Calculated properties

| crystal | theory | ΔrH(298 K) [kJ mol⁻¹] | molar Gibbs energy change on reaction at 100 °C and a pressure of 1 bar [kJ mol⁻¹] | molar Gibbs energy change on reaction at 200 °C and a pressure of 1 bar [kJ mol⁻¹] | molar Gibbs energy change on reaction at 300 °C and a pressure of 1 bar [kJ mol⁻¹] | molar Gibbs energy change on reaction at 400 °C and a pressure of 1 bar [kJ mol⁻¹] |
|---|---|---|---|---|---|---|
| SiH2Cl2 + (CH3)3CNH2 → SiHCl2NHC(CH3)3 + H2 (gas-phase protonolysis) | ωB97M-V//ωB97X-D3(BJ) | -67.8 | -48.3 | -42.9 | -37.8 | -32.8 |